Simulation summary

Calculations on the band of the Si-B stretch of BH2 bonded to two Si (mixed with the motion of the slab's own bonds; the lower in wavenumber of 2 such; one mode per cell) at the reacting site after the step BH3(g) + H* → BH2* + H2(g) (at a surface Si atom) on Si(001)(2×1)-H (2.4 nm² per periodic cell) with rev-vdW-DF2 (remark: the product may have lower forms) yield a band position (harmonic approximation) of 464 cm⁻¹. Calculations on B on Si's site next to S on O's site in alpha-quartz SiO2 (space group P3221) (charge 0, C1 symmetry, local vibrational mode: the 2nd highest of 4) with RPBE at r2SCAN's lattice (remark: its lab check passed, but had no case like this) yield a harmonic wavenumber ν̃ of 1204 cm⁻¹.